First-principles data

interstitial O in a stack of orthorhombic Hf0.5Zr0.5O2 between TiN(111) electrodes, 1.2 Å from the outermost electrode layer at interface 2, areal density 6.3×10¹³ cm⁻² by r2SCAN meta-GGA (remark: one site in one model) -> Bader electron transfer from the defect to the electrode -0.80, shortest bond length of the O atom, to Hf 2.1 Å, Bader effective charge of the O atom (negative = electrons gained) -1.40 e